Computed values

r2SCAN+SOC gives the Mn-Pd-Pb compound MnPd2Pb (space group Fm-3m) (+1.2% biaxial strain in the (001) plane) a D(E) averaged from about 0.2 eV below to about 0.2 eV above E_F of 0.446 states/eV per atom, a largest on-site spin moment of 4.233 μ_B and a magnitude of the largest atomic orbital magnetic moment of 0.008 μ_B.

PBEsol predicts that K2SrSnTe4 (potassium strontium tin telluride) (space group I-42m) (-0.75% uniaxial strain along [100]) has a cell volume per atom of 35 A^3/atom.